Simulation summary

Compound, Space group, Case, Theory, Remark, Defect formation energy [eV]
rhombohedral MgMnTi2O6, "R3, No. 146", "neutral Mg-site vacancy (V_Mg), 40-atom cell, chemical potentials of the pure elements", LDA, doubtful: it includes the strain energy of another functional's geometry, 4.65